Computed values

At the PBEsol level, the (100) face of RuSeTe in P21/c (slab thickness = 12.3 Å) (remark: doubtful: this method may have relaxed the cell to another structure than the given one) shows an E_surf of 0.81 J/m2.
According to LDA, LiSr2Fe2N3 in C2/c has a maximum site-projected spin moment of 2.108 μB.
According to HSE06, the (100) face of rubidium tin trichloride in P21/m (slab thickness = 11.0 Å) has an E_surf of 0.09 J/m2.
According to optB88-vdW, a slab cut parallel to the (110) plane of Pt4Pd5Zn4 (~14 Å thick, indexed on the ordered crystal's axes, outermost Pt replaced by Au) has an electronic DOS in a window of about ±0.2 eV centered on the Fermi energy of 0.477 states/eV per atom.
According to HSEsol, the (010) face of Mg6InGa5 in C2/m (slab thickness = 12.9 Å) (remark: doubtful) has an electronic DOS in a window of about ±0.2 eV centered on the Fermi energy of 0.333 states/eV per atom.
According to PBEsol, the (11-20) face of NiCu3 in P-6m2 (slab thickness = 7.5 Å) has an electronic DOS in a window of about ±0.2 eV centered on the Fermi energy of 0.627 states/eV per atom, a degree of spin polarisation around E_F of -22.68 % and a maximum site-projected spin moment of 0.472 μB.
At the PBEsol level, Nb on the vanadium site (next to 4 Al, 1 Mn and 9 V) in V4MnAl in P4/mmm (1 of 16 replaced) shows a substitutional energy of 0.33 eV.
According to PBEsol, a neutral H interstitial defect in La2Rh3Al in R-3m (24-atom cell, μ_i = μ_i(pure element)) has an E_form of -0.15 eV.
At the HSE06 level, Zr3As2 in Pnma shows an electronic DOS in a window of about ±0.4 eV centered on the Fermi energy of 0.425 states/eV per atom.
According to vdW-DF3-opt2, Sc6PdSi2 in P31m (remark: doubtful: the cell's symmetry or starting geometry may have kept it from a lower structure) has an electronic DOS in a window of about ±0.4 eV centered on the Fermi energy of 1.328 states/eV per atom.
At the r2SCAN level, Ca on the Yb site in YbPdCu4 in F-43m (1 of 4 replaced) (remark: doubtful) shows a substitutional energy of 0.54 eV.
At the HSE12s level, Ca2Au3InAl4 in P-4m2 shows an electronic DOS in a window of about ±0.4 eV centered on the Fermi energy of 0.361 states/eV per atom.
At the r2SCAN level, Ta on the Zr site (12-fold site) in Zr6SiSb2 in P31m (1 of 18 replaced) shows an a-axis lattice constant of 7.535 Å, a unit-cell parameter c of 3.935 Å, an average distance from the dopant site to its 12 nearest neighbors of 3.073 Å and a per-atom volume change ΔV/V_0 of -1.046 %.
At the rev-vdW-DF2 level, the (100) face of TiRhSi in Pnma (slab thickness = 9.3 Å) shows a calculated energy gap of 0.00 eV.
According to LDA, the (100) face of CaAlSi in I41md (slab thickness = 8.4 Å) has a work function φ of 3.85 eV.
According to vdW-DF-C09, the (100) face of Cs2NiBr5 in I4mm (slab thickness = 11.3 Å) has a magnetization M of 0.12 μB/atom.